DFT results

1. c-In2O3, In-site Al complexed with In-site Mo, charge +1, spin 1, on the In site with 6 O at a mean 2.18 Å and the In site with 6 O at a mean 2.19 Å, about C1 symmetry, nucleus: Mo with 6 O at 2.01 to 2.17 Å, part of the defect and with the most spin: hybrid DFT (HSE06) (remark: not checked against measurements) molybdenum-95 NQCC 7.71 MHz, ηQ 0.42